Relaxed structures from a DFT study of Ca on Al's site next to a vacancy of N in AlN (P63mc)

They can include metastable forms and reference structures, such as a clean host or a free molecule. Learned potentials proposed many of the starting structures, and made any amorphous part.

A periodic cell (Al149CaN149, charge +2), relaxed in DD-r2SCAN (23.6% exact exchange):
299
Lattice="15.468 0 0 -7.734 13.3956 0 0 0 14.8518" pbc="T T T"
Al 3.108 1.809 0.001
Al 6.193 1.789 0
Al 7.734 4.459 0
Al -3.088 7.139 -0.001
Al 6.174 7.12 0.001
Al 9.291 7.118 0.002
Al -4.622 9.813 0.001
Al -1.54 9.82 -0.001
Al -3.066 12.507 0.002
Al 7.737 11.607 1.699
N 0.012 1.797 1.865
N 3.093 1.789 1.897
N 6.185 1.787 1.893
N 9.275 1.789 1.887
N 12.356 1.798 1.863
N -1.55 4.465 1.889
N 1.547 4.47 1.883
N 4.641 4.464 1.886
N 7.732 4.467 1.893
N 10.823 4.465 1.885
N -3.094 7.146 1.891
N -0.002 7.145 1.887
N 3.089 7.141 1.883
N 6.185 7.143 1.897
N 9.282 7.142 1.897
N -4.644 9.825 1.898
N -1.549 9.822 1.891
N 1.545 9.826 1.889
N 4.637 9.807 1.865
N 7.734 9.795 1.865
N -6.163 12.516 1.865
N -3.091 12.502 1.897
N -0.003 12.506 1.885
N 3.074 12.512 1.863
N 6.168 12.513 1.919
Al 1.539 0.91 2.45
Al 4.644 0.897 2.468
Al 7.736 0.893 2.472
Al 10.823 0.895 2.47
Al 13.911 0.962 2.466
Al 0.001 3.586 2.471
Al 3.09 3.586 2.461
Al 6.186 3.572 2.471
Al 9.281 3.57 2.472
Al 12.369 3.575 2.477
Al 4.627 6.247 2.461
Al 7.732 6.246 2.468
Al 10.838 6.241 2.465
Al -1.544 6.251 2.472
Al 1.542 6.254 2.47
Al -3.085 8.925 2.475
Al 0.002 8.928 2.472
Al 3.082 8.922 2.471
Al 6.168 8.928 2.45
Al 9.29 8.921 2.455
Al -4.628 11.606 2.455
Al -1.533 11.605 2.465
Al 1.541 11.612 2.477
Al 4.575 11.584 2.466
N 13.942 1.057 4.302
N 4.508 11.51 4.302
N 1.54 0.902 4.36
N 4.628 0.888 4.373
N 7.73 0.894 4.364
N 10.831 0.891 4.36
N 0.02 3.608 4.362
N 3.092 3.594 4.356
N 6.183 3.575 4.364
N 9.277 3.575 4.364
N 12.365 3.587 4.365
N 4.62 6.241 4.356
N 10.848 6.238 4.358
N -1.545 6.255 4.362
N 1.541 6.254 4.361
N 7.732 6.265 4.373
N -3.096 8.932 4.37
N -0.003 8.926 4.362
N 3.072 8.895 4.362
N 6.176 8.931 4.36
N 9.305 8.909 4.36
N -4.61 11.599 4.36
N -1.526 11.598 4.358
N 1.529 11.61 4.365
Ca 6.497 12.324 4.735
Al 9.287 1.782 4.946
Al 12.385 1.789 4.945
Al 3.122 1.853 4.947
Al -1.551 4.469 4.944
Al 4.641 4.465 4.95
Al -0.001 7.144 4.949
Al 6.143 7.086 4.947
Al 9.326 7.071 4.949
Al 1.541 9.824 4.944
Al -3.008 12.5 4.949
Al 3.096 12.491 4.945
Al -0.023 1.847 4.962
Al 6.196 1.791 4.951
Al 1.545 4.488 4.955
Al 7.734 4.454 4.951
Al 10.832 4.451 4.952
Al -3.08 7.139 4.951
Al 3.073 7.134 4.955
Al -4.619 9.811 4.977
Al -1.535 9.814 4.951
Al 4.576 9.813 4.962
Al 0.014 12.505 4.952
Al 7.746 9.321 5.131
Al -5.746 12.743 5.131
N 3.082 1.775 6.834
N 6.182 1.786 6.838
N 9.28 1.786 6.837
N 12.379 1.783 6.843
N -1.548 4.466 6.837
N 1.549 4.467 6.844
N 4.64 4.465 6.838
N 7.731 4.47 6.838
N 10.824 4.468 6.841
N -3.096 7.145 6.84
N -0.001 7.145 6.84
N 3.093 7.141 6.844
N 6.19 7.16 6.834
N 9.278 7.157 6.835
N -1.549 9.825 6.84
N 1.545 9.823 6.837
N -3.106 12.498 6.835
N -0.004 12.504 6.841
N 3.099 12.5 6.843
N 0.003 1.791 6.852
N -4.64 9.823 6.86
N 4.637 9.818 6.852
N 7.742 9.826 6.86
N -6.185 12.494 6.86
N 6.224 12.481 6.989
Al 4.644 0.896 7.431
Al 7.737 0.894 7.425
Al 10.831 0.891 7.42
Al 13.917 0.877 7.44
Al -0.005 3.583 7.432
Al 3.091 3.58 7.431
Al 6.187 3.572 7.428
Al 9.281 3.569 7.425
Al 12.375 3.567 7.422
Al -1.545 6.249 7.425
Al 4.632 6.249 7.431
Al 7.733 6.246 7.431
Al 10.836 6.244 7.432
Al 1.543 6.253 7.43
Al -3.077 8.92 7.436
Al 0.003 8.929 7.425
Al 3.082 8.929 7.432
Al -1.536 11.606 7.432
Al 1.552 11.611 7.422
Al 4.652 11.621 7.44
Al 1.527 0.931 7.479
Al 6.145 8.928 7.479
Al 9.317 8.916 7.488
Al -4.61 11.585 7.488
Al 7.729 11.612 7.52
N 1.547 0.884 9.349
N 4.638 0.892 9.316
N 7.73 0.894 9.313
N 10.825 0.894 9.314
N 13.923 0.902 9.347
N 0.002 3.575 9.319
N 3.094 3.569 9.315
N 6.186 3.573 9.315
N 9.278 3.574 9.313
N 12.373 3.576 9.313
N -1.548 6.253 9.314
N 1.546 6.251 9.317
N 4.643 6.252 9.315
N 7.734 6.253 9.316
N 10.825 6.255 9.316
N -3.095 8.931 9.321
N -0.003 8.931 9.314
N 3.092 8.927 9.319
N 6.195 8.935 9.349
N -1.551 11.61 9.316
N 1.542 11.609 9.313
N 4.633 11.603 9.347
N 9.28 8.93 9.354
N -4.64 11.611 9.354
N 7.763 11.592 9.386
Al -0.009 1.798 9.917
Al 3.102 1.792 9.913
Al 6.19 1.788 9.902
Al 9.279 1.787 9.895
Al 12.368 1.791 9.899
Al -1.55 4.468 9.898
Al 1.546 4.468 9.902
Al 4.642 4.464 9.902
Al 7.734 4.461 9.902
Al 10.826 4.462 9.897
Al -3.091 7.14 9.904
Al -0.002 7.145 9.9
Al 3.09 7.143 9.902
Al 6.186 7.134 9.913
Al 9.281 7.128 9.917
Al -4.628 9.816 9.929
Al -1.542 9.823 9.904
Al 1.543 9.825 9.898
Al 4.625 9.825 9.917
Al -3.08 12.51 9.917
Al 0.001 12.505 9.897
Al 3.085 12.505 9.899
Al 6.184 12.504 9.902
Al 7.737 9.817 9.963
Al -6.18 12.503 9.963
N 0.001 1.794 11.803
N 3.1 1.789 11.796
N 6.185 1.787 11.791
N 9.275 1.789 11.785
N 12.367 1.791 11.79
N -1.549 4.468 11.787
N 1.549 4.466 11.79
N 4.641 4.465 11.791
N 7.732 4.466 11.791
N 10.823 4.467 11.787
N -3.095 7.144 11.793
N -0.002 7.145 11.789
N 3.093 7.142 11.79
N 6.187 7.137 11.796
N 9.279 7.138 11.8
N -4.635 9.82 11.808
N -1.547 9.825 11.793
N 1.543 9.823 11.787
N 4.634 9.818 11.803
N -3.089 12.507 11.8
N -0.003 12.505 11.787
N 3.086 12.506 11.79
N 6.195 12.498 11.831
N 7.735 9.827 11.864
N -6.19 12.499 11.864
Al 1.551 0.92 12.374
Al 4.647 0.898 12.382
Al 7.734 0.894 12.372
Al 10.819 0.898 12.366
Al 13.913 0.91 12.362
Al -0.003 3.586 12.373
Al 3.094 3.58 12.376
Al 6.187 3.572 12.375
Al 9.279 3.571 12.372
Al 12.371 3.579 12.368
Al 4.634 6.247 12.376
Al 7.732 6.243 12.382
Al 10.832 6.244 12.378
Al -1.546 6.251 12.374
Al 1.544 6.253 12.372
Al -3.081 8.923 12.382
Al 0 8.929 12.374
Al 3.08 8.925 12.373
Al 6.166 8.913 12.374
Al 9.299 8.912 12.382
Al -4.616 11.602 12.382
Al -1.538 11.609 12.378
Al 1.54 11.609 12.368
Al 4.621 11.608 12.362
Al 7.725 11.614 12.422
N 1.556 0.923 14.26
N 4.64 0.894 14.275
N 7.731 0.894 14.264
N 10.82 0.897 14.254
N 13.912 0.918 14.258
N -0.002 3.584 14.26
N 3.094 3.58 14.267
N 6.186 3.572 14.268
N 9.279 3.574 14.264
N 12.372 3.584 14.256
N 4.634 6.247 14.267
N 10.832 6.248 14.268
N -1.547 6.253 14.265
N 1.543 6.253 14.261
N 7.733 6.25 14.275
N -3.088 8.927 14.272
N -0.002 8.929 14.265
N 3.082 8.926 14.26
N 6.166 8.907 14.26
N 9.303 8.91 14.269
N -4.612 11.6 14.269
N -1.542 11.607 14.268
N 1.535 11.605 14.256
N 4.614 11.605 14.258
N 7.728 11.613 14.456
Al -0.002 1.81 14.836
Al 9.276 1.788 14.848
Al 12.351 1.81 14.836
Al -1.551 4.471 14.849
Al 1.544 4.474 14.845
Al 4.641 4.465 14.847
Al 10.826 4.462 14.847
Al -0.001 7.145 14.848
Al 3.084 7.142 14.845
Al 7.73 9.71 14.787
Al 1.54 9.824 14.849
Al 4.618 9.812 14.836
Al 0.002 12.505 14.847
Al 3.061 12.511 14.836
Al -6.091 12.562 14.787
Al 6.079 12.565 14.817

A periodic cell (Al149CaN149, charge +1, net moment 1 μB), relaxed in DD-r2SCAN (23.6% exact exchange):
299
Lattice="15.468 0 0 -7.734 13.3956 0 0 0 14.8518" pbc="T T T"
Al 3.103 1.803 0.003
Al 6.189 1.788 0.001
Al -1.55 4.469 -0.001
Al 4.639 4.465 0
Al 7.732 4.462 0.001
Al -3.09 7.14 -0.001
Al 6.177 7.127 0.003
Al 9.288 7.124 0
Al -1.541 9.822 -0.001
Al 1.541 9.824 -0.001
Al -3.072 12.506 0
Al 7.746 11.602 1.823
N 0.014 1.797 1.862
N 3.091 1.786 1.898
N 6.182 1.788 1.892
N 9.271 1.791 1.888
N 12.349 1.802 1.859
N -1.55 4.464 1.89
N 1.549 4.468 1.885
N 4.639 4.466 1.892
N 7.73 4.468 1.892
N 10.82 4.469 1.886
N -3.094 7.143 1.891
N -0.001 7.144 1.889
N 3.091 7.14 1.885
N 6.185 7.146 1.898
N 9.281 7.14 1.891
N -4.639 9.822 1.889
N -1.547 9.824 1.891
N 1.546 9.826 1.89
N 4.638 9.805 1.862
N 7.739 9.785 1.858
N -6.152 12.517 1.858
N -3.09 12.503 1.891
N -0.007 12.506 1.886
N 3.066 12.515 1.859
N 6.165 12.515 1.93
Al 1.538 0.904 2.463
Al 4.642 0.895 2.475
Al 7.731 0.894 2.475
Al 10.82 0.897 2.471
Al 13.908 0.971 2.464
Al 0.002 3.583 2.475
Al 3.09 3.578 2.473
Al 6.185 3.573 2.474
Al 9.278 3.573 2.475
Al 12.365 3.579 2.479
Al -1.545 6.25 2.475
Al 4.633 6.25 2.473
Al 7.732 6.248 2.475
Al 10.832 6.245 2.473
Al 1.545 6.252 2.474
Al -3.084 8.924 2.475
Al 0.002 8.929 2.475
Al 3.085 8.922 2.475
Al 6.172 8.931 2.463
Al 9.297 8.918 2.462
Al -4.622 11.601 2.462
Al -1.54 11.608 2.473
Al 1.536 11.614 2.479
Al 4.566 11.581 2.464
N 13.925 1.106 4.291
N 4.457 11.499 4.291
N 1.525 0.867 4.366
N 4.632 0.89 4.371
N 7.725 0.896 4.366
N 10.823 0.895 4.362
N 0.023 3.611 4.364
N 3.091 3.572 4.366
N 6.182 3.574 4.366
N 9.273 3.577 4.366
N 12.354 3.604 4.366
N -1.545 6.255 4.364
N 1.546 6.251 4.364
N 4.638 6.252 4.366
N 7.732 6.26 4.371
N 10.833 6.251 4.364
N -3.088 8.926 4.367
N -0.003 8.926 4.364
N 3.071 8.891 4.364
N 9.315 8.905 4.357
N 6.198 8.961 4.366
N -4.602 11.592 4.357
N -1.544 11.604 4.364
N 1.508 11.611 4.366
Ca 6.404 12.377 4.761
Al 9.28 1.786 4.948
Al 12.372 1.809 4.946
Al -1.551 4.468 4.945
Al 0.001 7.143 4.95
Al 1.542 9.824 4.945
Al 3.072 12.492 4.946
Al -0.019 1.842 4.957
Al 3.099 1.802 4.955
Al 6.187 1.791 4.952
Al 1.552 4.481 4.957
Al 4.64 4.465 4.952
Al 7.729 4.462 4.952
Al 10.82 4.467 4.955
Al -3.086 7.138 4.951
Al 3.082 7.131 4.957
Al 6.175 7.131 4.955
Al 9.299 7.106 4.957
Al 7.785 9.614 5.031
Al -4.614 9.808 4.966
Al -1.538 9.819 4.951
Al 4.582 9.81 4.957
Al -3.052 12.504 4.957
Al -0.006 12.507 4.955
Al -5.981 12.562 5.031
N 3.085 1.78 6.843
N 6.181 1.787 6.841
N 9.277 1.787 6.84
N 12.374 1.787 6.846
N -1.548 4.465 6.84
N 1.549 4.467 6.847
N 4.639 4.465 6.841
N 7.73 4.469 6.841
N 10.822 4.468 6.845
N -3.095 7.144 6.842
N 0 7.144 6.841
N 3.093 7.141 6.847
N 9.281 7.149 6.845
N 6.188 7.154 6.843
N -1.547 9.824 6.842
N 1.546 9.823 6.84
N -3.098 12.499 6.845
N -0.006 12.505 6.845
N 3.092 12.501 6.846
N 0.002 1.789 6.85
N -4.639 9.822 6.853
N 4.638 9.819 6.85
N 7.745 9.822 6.861
N -6.182 12.493 6.861
N 6.211 12.488 7.019
Al 4.641 0.895 7.43
Al 7.733 0.895 7.426
Al 10.829 0.892 7.422
Al 13.916 0.884 7.448
Al -0.003 3.577 7.43
Al 3.092 3.575 7.429
Al 6.186 3.572 7.427
Al 9.278 3.571 7.425
Al 12.373 3.57 7.424
Al -1.545 6.249 7.424
Al 7.732 6.249 7.43
Al 10.832 6.247 7.432
Al 1.544 6.252 7.431
Al 4.636 6.251 7.429
Al -3.082 8.923 7.432
Al 0.002 8.929 7.424
Al 3.087 8.929 7.43
Al -1.541 11.607 7.432
Al 1.547 11.611 7.424
Al 4.646 11.618 7.448
Al 1.535 0.909 7.453
Al 6.167 8.932 7.453
Al 9.301 8.919 7.465
Al -4.621 11.597 7.465
Al 7.733 11.609 7.505
N 1.545 0.885 9.339
N 4.639 0.893 9.318
N 7.73 0.895 9.315
N 10.824 0.894 9.318
N 0.001 3.575 9.32
N 3.093 3.571 9.317
N 6.185 3.573 9.316
N 9.277 3.574 9.315
N 12.371 3.577 9.316
N -1.548 6.252 9.315
N 1.546 6.251 9.319
N 4.641 6.251 9.317
N 7.733 6.252 9.318
N 10.827 6.254 9.319
N -3.094 8.93 9.32
N -0.002 8.93 9.315
N 3.091 8.927 9.32
N 6.193 8.935 9.339
N 9.28 8.929 9.344
N -4.64 11.61 9.344
N -1.55 11.608 9.319
N 1.54 11.609 9.316
N 13.921 0.909 9.353
N 4.626 11.601 9.353
N 7.761 11.594 9.382
Al -0.005 1.795 9.913
Al 3.098 1.789 9.905
Al 6.188 1.788 9.902
Al 9.278 1.787 9.896
Al 12.367 1.793 9.903
Al -1.549 4.467 9.898
Al 1.547 4.468 9.901
Al 4.64 4.465 9.902
Al 7.732 4.463 9.902
Al 10.825 4.464 9.898
Al -3.092 7.141 9.903
Al -0.001 7.145 9.9
Al 3.091 7.142 9.901
Al 6.186 7.138 9.905
Al 9.281 7.133 9.909
Al -4.632 9.818 9.917
Al -1.544 9.822 9.903
Al 1.543 9.824 9.898
Al 4.629 9.822 9.913
Al 7.737 9.818 9.948
Al -6.181 12.502 9.948
Al -3.084 12.507 9.909
Al -0.001 12.505 9.898
Al 3.084 12.505 9.903
Al 6.185 12.503 9.89
N 0.001 1.793 11.802
N 3.098 1.789 11.792
N 6.185 1.788 11.792
N 9.274 1.79 11.787
N 12.366 1.791 11.794
N -1.549 4.468 11.788
N 1.548 4.466 11.791
N 4.64 4.465 11.791
N 7.731 4.466 11.792
N 10.823 4.466 11.788
N -3.094 7.143 11.793
N -0.002 7.145 11.791
N 3.093 7.142 11.791
N 6.186 7.138 11.792
N 9.279 7.139 11.796
N -4.635 9.82 11.801
N -1.547 9.824 11.793
N 1.543 9.823 11.788
N 4.635 9.818 11.802
N -3.09 12.506 11.796
N -0.004 12.505 11.788
N 3.084 12.506 11.794
N 6.193 12.499 11.822
N 7.735 9.827 11.851
N -6.19 12.499 11.851
Al 1.551 0.915 12.372
Al 4.644 0.897 12.379
Al 7.732 0.895 12.373
Al 10.818 0.898 12.368
Al 13.914 0.905 12.363
Al -0.002 3.584 12.373
Al 3.094 3.577 12.375
Al 6.186 3.572 12.376
Al 9.278 3.572 12.373
Al 12.371 3.579 12.369
Al 4.636 6.248 12.375
Al 7.731 6.246 12.379
Al 10.83 6.246 12.375
Al -1.546 6.251 12.375
Al 1.544 6.252 12.374
Al -3.084 8.924 12.379
Al 0 8.929 12.375
Al 3.082 8.926 12.373
Al 6.17 8.915 12.372
Al 9.296 8.916 12.376
Al -4.62 11.603 12.376
Al -1.542 11.609 12.375
Al 1.539 11.608 12.369
Al 4.625 11.609 12.363
Al 7.725 11.614 12.415
N 1.555 0.917 14.257
N 4.639 0.894 14.272
N 7.73 0.894 14.265
N 10.817 0.898 14.254
N 13.912 0.912 14.261
N -0.002 3.583 14.26
N 3.093 3.577 14.267
N 6.185 3.573 14.268
N 9.277 3.575 14.265
N 12.371 3.585 14.257
N 4.635 6.248 14.267
N 10.831 6.249 14.266
N -1.546 6.252 14.266
N 1.544 6.252 14.263
N 7.732 6.251 14.272
N -3.088 8.926 14.269
N -0.001 8.929 14.266
N 3.082 8.926 14.26
N 6.17 8.91 14.257
N 9.3 8.913 14.263
N -4.616 11.601 14.263
N -1.544 11.607 14.266
N 1.534 11.605 14.257
N 4.619 11.607 14.261
N 7.727 11.613 14.431
Al 0 1.805 14.835
Al 9.274 1.789 14.85
Al 12.351 1.807 14.834
Al 1.545 4.471 14.849
Al 10.825 4.464 14.849
Al 3.087 7.142 14.849
Al 7.732 9.73 14.793
Al -4.625 9.814 14.849
Al 4.623 9.813 14.835
Al -6.108 12.55 14.793
Al -0.001 12.505 14.849
Al 3.063 12.511 14.834
Al 6.101 12.552 14.829
Al -0.001 7.144 14.85

A periodic cell (Al149CaN149), relaxed in DD-r2SCAN (23.6% exact exchange):
299
Lattice="15.468 0 0 -7.734 13.3956 0 0 0 14.8518" pbc="T T T"
Al 3.097 1.789 0.002
Al 6.188 1.787 0
Al 9.278 1.787 0.001
Al -1.547 4.464 0.001
Al 4.64 4.465 0
Al 7.734 4.464 0
Al 0.002 7.143 -0.001
Al 6.186 7.139 0.002
Al 1.547 9.824 0.001
Al 6.184 12.504 0.031
N 0.018 1.797 1.865
N 3.095 1.785 1.895
N 6.185 1.788 1.891
N 9.274 1.79 1.891
N 12.355 1.796 1.864
N -1.547 4.463 1.892
N 1.551 4.468 1.886
N 4.64 4.465 1.892
N 7.731 4.466 1.891
N 10.823 4.466 1.886
N -3.091 7.14 1.889
N 0.002 7.143 1.89
N 3.094 7.139 1.886
N 6.189 7.143 1.895
N 9.285 7.134 1.885
N -4.63 9.817 1.885
N -1.542 9.823 1.889
N 1.549 9.825 1.892
N 4.64 9.802 1.865
N 7.75 9.795 1.878
N -6.155 12.502 1.878
N -3.083 12.504 1.885
N -0.003 12.506 1.886
N 3.075 12.514 1.864
N 6.207 12.491 1.983
Al 7.798 11.573 2.375
Al 1.543 0.898 2.464
Al 4.643 0.893 2.474
Al 7.732 0.894 2.476
Al 10.825 0.894 2.473
Al 13.917 0.959 2.471
Al 0.005 3.578 2.476
Al 3.093 3.574 2.475
Al 6.186 3.572 2.474
Al 9.279 3.573 2.476
Al 12.368 3.574 2.48
Al -1.543 6.248 2.476
Al 7.735 6.249 2.474
Al 10.832 6.245 2.474
Al 1.548 6.25 2.475
Al 4.638 6.251 2.475
Al -3.081 8.923 2.473
Al 0.004 8.929 2.476
Al 3.09 8.922 2.476
Al 6.18 8.931 2.465
Al 9.304 8.909 2.461
Al -4.611 11.6 2.461
Al -1.539 11.609 2.474
Al 1.541 11.613 2.48
Al 4.581 11.58 2.471
N 13.916 1.143 4.292
N 4.422 11.489 4.292
N 1.522 0.864 4.363
N 4.634 0.891 4.367
N 7.724 0.898 4.368
N 10.82 0.897 4.367
N 0.025 3.618 4.365
N 3.093 3.567 4.368
N 6.183 3.574 4.366
N 9.271 3.578 4.368
N 12.347 3.617 4.367
N -1.545 6.256 4.366
N 1.548 6.25 4.365
N 4.644 6.254 4.368
N 7.732 6.258 4.367
N 10.827 6.257 4.365
N -3.081 8.923 4.363
N -0.003 8.926 4.366
N 3.066 8.886 4.365
N 9.317 8.906 4.352
N 6.199 8.966 4.363
N -4.601 11.59 4.352
N -1.552 11.607 4.365
N 1.494 11.61 4.367
Al 12.364 1.828 4.949
Al -1.55 4.469 4.946
Al 0.002 7.143 4.95
Al -4.614 9.808 4.95
Al 1.542 9.824 4.946
Al 7.798 9.774 4.935
Ca 6.305 12.434 4.853
Al -6.113 12.471 4.936
Al 3.052 12.49 4.949
Al -0.011 1.843 4.95
Al 3.086 1.781 4.95
Al 6.182 1.79 4.951
Al 9.277 1.788 4.951
Al 1.555 4.479 4.957
Al 4.641 4.465 4.951
Al 7.728 4.467 4.951
Al 10.814 4.478 4.956
Al -3.089 7.139 4.95
Al 3.086 7.13 4.957
Al 9.288 7.128 4.954
Al 6.188 7.153 4.95
Al -1.54 9.822 4.95
Al 4.585 9.804 4.95
Al -3.076 12.504 4.954
Al -0.018 12.508 4.956
N -0.003 1.792 6.846
N 3.084 1.78 6.84
N 6.18 1.788 6.842
N 9.275 1.789 6.844
N 12.368 1.794 6.85
N -1.549 4.466 6.842
N 1.549 4.468 6.848
N 4.638 4.466 6.842
N 7.728 4.47 6.842
N 10.819 4.472 6.847
N -3.095 7.145 6.842
N 0 7.144 6.842
N 3.092 7.141 6.848
N 9.278 7.149 6.842
N 6.187 7.155 6.84
N -4.638 9.822 6.839
N -1.548 9.824 6.842
N 1.545 9.824 6.842
N 4.633 9.823 6.846
N 7.74 9.841 6.821
N -6.199 12.488 6.822
N -3.1 12.502 6.842
N -0.011 12.506 6.847
N 3.083 12.504 6.85
N 6.19 12.501 7.083
Al 1.532 0.892 7.423
Al 4.636 0.894 7.427
Al 7.73 0.896 7.427
Al 10.826 0.893 7.427
Al -0.002 3.576 7.43
Al 3.091 3.571 7.426
Al 6.184 3.574 7.427
Al 9.276 3.574 7.427
Al 12.369 3.575 7.428
Al -1.547 6.25 7.425
Al 1.545 6.252 7.431
Al 4.639 6.254 7.426
Al 7.731 6.255 7.427
Al 10.827 6.254 7.43
Al -3.089 8.928 7.428
Al 0.001 8.93 7.425
Al 3.089 8.93 7.43
Al 6.18 8.943 7.423
Al 9.285 8.932 7.43
Al -4.64 11.605 7.43
Al -1.549 11.609 7.43
Al 1.541 11.612 7.428
Al 13.912 0.901 7.466
Al 4.629 11.612 7.466
Al 7.733 11.61 7.497
N 1.543 0.886 9.319
N 4.638 0.893 9.316
N 7.729 0.895 9.317
N 10.824 0.895 9.325
N 0.002 3.577 9.322
N 3.093 3.571 9.317
N 6.185 3.573 9.317
N 9.276 3.575 9.317
N 12.369 3.58 9.321
N -1.548 6.253 9.316
N 1.546 6.252 9.32
N 4.641 6.252 9.317
N 7.732 6.253 9.316
N 10.826 6.255 9.319
N -3.095 8.931 9.317
N -0.002 8.93 9.316
N 3.09 8.926 9.322
N 6.191 8.936 9.319
N 9.279 8.93 9.319
N -4.641 11.611 9.319
N -1.551 11.609 9.319
N 1.538 11.61 9.321
N 13.918 0.924 9.36
N 4.612 11.596 9.36
N 7.762 11.593 9.371
Al 0 1.793 9.916
Al 3.091 1.786 9.899
Al 6.185 1.788 9.901
Al 9.277 1.788 9.9
Al 12.367 1.795 9.915
Al -1.549 4.467 9.901
Al 1.547 4.467 9.902
Al 4.639 4.466 9.901
Al 7.731 4.466 9.901
Al 10.824 4.468 9.901
Al -3.093 7.144 9.901
Al -0.001 7.145 9.901
Al 3.092 7.143 9.902
Al 6.186 7.146 9.899
Al 9.28 7.142 9.902
Al -4.64 9.823 9.903
Al -1.546 9.823 9.901
Al 1.544 9.824 9.901
Al 4.634 9.82 9.916
Al 7.737 9.816 9.928
Al -6.179 12.503 9.928
Al -3.093 12.504 9.902
Al -0.004 12.504 9.901
Al 3.082 12.504 9.915
Al 6.181 12.506 9.867
N 0.004 1.788 11.807
N 3.095 1.787 11.79
N 6.185 1.787 11.792
N 9.275 1.789 11.79
N 12.37 1.79 11.805
N -1.547 4.467 11.791
N 1.548 4.466 11.792
N 4.64 4.465 11.792
N 7.731 4.466 11.792
N 10.824 4.466 11.791
N -3.093 7.144 11.791
N 0 7.144 11.792
N 3.094 7.142 11.792
N 6.187 7.142 11.79
N 9.28 7.143 11.792
N -4.638 9.822 11.793
N -1.546 9.823 11.791
N 1.545 9.823 11.791
N 4.641 9.818 11.807
N 7.736 9.818 11.816
N -6.182 12.503 11.816
N -3.093 12.503 11.792
N -0.003 12.504 11.791
N 3.088 12.504 11.805
N 6.188 12.502 11.787
Al 1.551 0.898 12.38
Al 4.641 0.894 12.376
Al 7.732 0.894 12.375
Al 10.821 0.897 12.376
Al 13.919 0.887 12.375
Al 0 3.577 12.376
Al 3.094 3.573 12.375
Al 6.186 3.573 12.376
Al 9.279 3.573 12.375
Al 12.373 3.576 12.376
Al 7.733 6.25 12.376
Al 10.829 6.25 12.374
Al -1.546 6.251 12.376
Al 1.546 6.251 12.375
Al 4.64 6.25 12.375
Al -3.089 8.928 12.375
Al 0.001 8.929 12.376
Al 3.089 8.928 12.376
Al 6.184 8.923 12.38
Al 9.287 8.925 12.379
Al -4.633 11.607 12.379
Al -1.545 11.609 12.374
Al 1.542 11.608 12.376
Al 4.644 11.614 12.375
Al 7.727 11.613 12.38
N 1.554 0.895 14.267
N 4.641 0.893 14.267
N 7.732 0.894 14.266
N 10.82 0.897 14.259
N 13.921 0.885 14.279
N 0 3.577 14.263
N 3.095 3.572 14.267
N 6.186 3.572 14.268
N 9.279 3.573 14.266
N 12.375 3.578 14.262
N 10.83 6.25 14.264
N -1.545 6.25 14.267
N 1.547 6.251 14.264
N 4.641 6.25 14.267
N 7.734 6.25 14.267
N -3.088 8.927 14.265
N 0.002 8.929 14.267
N 3.089 8.927 14.263
N 6.189 8.923 14.267
N 9.29 8.924 14.268
N -4.63 11.604 14.268
N -1.544 11.607 14.264
N 1.542 11.606 14.262
N 4.647 11.613 14.279
N 7.733 11.61 14.292
Al 0.004 1.792 14.839
Al 12.365 1.79 14.839
Al 1.547 4.467 14.85
Al 10.827 4.463 14.85
Al -3.09 7.14 14.85
Al 3.092 7.143 14.85
Al 9.284 7.135 14.847
Al -4.63 9.817 14.846
Al -1.542 9.822 14.85
Al 4.637 9.816 14.839
Al 7.738 9.807 14.829
Al -6.171 12.507 14.829
Al -3.084 12.504 14.847
Al 0.001 12.503 14.85
Al 3.085 12.508 14.839
